DFT results

According to strained cells' stresses (r2SCAN+rVV10), BaSn5S6 (space group P2_1, No. 4) (temperature: 600, bands: hse06, carriers: holes, doping: 19) has a longitudinal modulus, as AMSET was given it of 64 GPa.
According to r2SCAN+U, MnV2F6 (space group P4_2/mnm, No. 136) has a bulk modulus of 103 GPa.
At the r²SCAN level, Bi4WO8Te (100) (space group Pnc2, No. 30) (remark: may be polar) shows a surface energy of 1.1 J/m2.
At the isotropic Eliashberg theory in r2SCAN level, Zr6PtPb (space group Pm-3) shows a superconducting temperature by isotropic Eliashberg theory of 5.3 K.
According to PBEsol, with independent particles, TiIr2Be (space group Fm-3m, No. 225) (gap: HSE06, wavelength: 365, period: 100, width: 30, height: 150) has a film's refractive index n at 365 nm of 4.58 and a film's extinction coefficient k at 365 nm of 3.11.
At the r2SCAN, from the optical spectrum level, delta-NiIn (space group Pm-3m) shows a plasma energy of the free electrons of 6.98 eV.
According to r2SCAN's bands fitted to HSE06's (with spin-orbit coupling), MgSb2Te2Se2 (space group R-3m, No. 166) (temperature: 300, bands: hse06, carriers: electrons, doping: 19) has a band gap of the bands used, in HSE06 with spin-orbit coupling of 0.44 eV.
According to HSE06, Ba16GeO17 (space group P21/m) has a computed band gap of 1.6 eV.
According to r²SCAN, BePo (20-21) (space group P6_3mc, No. 186) (remark: may be polar) has a surface energy of 0.4 J/m2.
At the r2SCAN+U level, Tb2Ni2O7 (space group Fd-3m, No. 227) shows a volume of 11 Å³/atom.
According to r2SCANh, Ca2CuWO6 (space group P-1, No. 2) has a formation energy of -2.5 eV/atom.
According to PBE0, LuBO3 (space group P63/m) has an electronic permittivity of 2.70, a lowest optical vibration at Γ of 75 cm⁻¹ and a highest vibration at Γ, with the longitudinal shift of 1429 cm⁻¹.
According to r2SCAN+U, CuPt3O4 (space group Cmmm, No. 65) (remark: the magnetic order is undecided) has a largest atomic moment of 0.41 μB, a magnetisation of 0.06 T, a size of the spin polarisation at Fermi level of 71 % and a lead of parallel spins over the best other order of 3 meV per magnetic atom.
According to r2SCAN+U, La7Mo7O30 (space group R-3, No. 148) has a computed least direct gap of 1.12 eV.
According to HSE06, LaNdRhIrO6 (space group Cm, No. 8) (remark: 4f levels left out) has a computed least direct gap of 1.94 eV.
According to HSE06, LuSbTe3 (space group R-3m, No. 166) has a computed band gap of 0.5 eV.
At the r²SCAN level, ErFe2Ge2C (space group P4/mmm, No. 123) (remark: 4f moments left out; the magnetic order is undecided) shows a magnetic moment of 0.0 μB/atom.
According to r²SCAN, ZnPd3O7 (space group P-1, No. 2) has a density of 6.44 g/cm³, an energy above competing phases of 49 meV/atom and a cohesive energy of 3.71 eV/atom.
At the r²SCAN level, Zr3C2Cl2 (space group P3m1, No. 156) shows a volume of 17 Å³/atom.
At the HSE06 with independent particles, at long wavelengths level, AgMgF5 (space group P-1) shows a long-wave birefringence by independent particles on HSE06's bands of 0.364 and a long-wave refractive index by independent particles on HSE06's bands of 1.65.
At the r²SCAN level, Ca3Mg2Al4Si4P2 (space group C2/m, No. 12) shows a volume of 21 Å³/atom.
According to HSE06+D3, LiAgAl2S4 (space group I-4) has a formation energy of -1.2 eV/atom.
At the r2SCAN+U level, Mn2CrO6 (space group P4_2/mnm, No. 136) shows a shear modulus of 125 GPa and a Young's modulus of 321 GPa.
According to r²SCAN, Sc3Ni3Si (space group Cmcm, No. 63) has a magnetic moment of 0.0 μB/atom.
At the r2SCAN+rVV10 level, CdZnAs4 (space group F222, No. 22) shows a density of 5.77 g/cm³, an energy above competing phases of 29 meV/atom and a cohesive energy of 2.68 eV/atom.
At the r²SCAN level, In2Si2O7 (space group C2/m) (temperature: 300) shows a lattice thermal conductivity along c at 300 K by the Boltzmann equation in r2SCAN of 10.58 W/(m K).
According to HSE06, Cs3Rb6Tl3Re12Te29Se (space group R3, No. 146) has a computed band gap of 1.6 eV.
According to r2SCAN+DMFT at 600 K with a fixed double counting, Co5Ir (space group P-62m, No. 189) has a resistivity's change with a tenth of the assumed scattering rate of 40 %, a paramagnet's power factor at 600 K by DMFT of 0.1 μW/(cm K²) and a paramagnet's electronic thermal conductivity at 600 K by DMFT of 35.0 W/(m K).
At the r²SCAN level, KBaBiNbO6 (space group F-43m) shows a volume of 15 Å³/atom.
According to r²SCAN, RbBiSb (20-1) (space group C2/m, No. 12) has a surface energy of 0.2 J/m2.
According to r2SCAN+rVV10, CsTl3Sn4S6 (space group P21) has a bulk modulus of 19 GPa.
At the r2SCAN, from the optical spectrum level, Li3BC2 (space group C2/m) shows a plasma energy of the free electrons of 4.32 eV.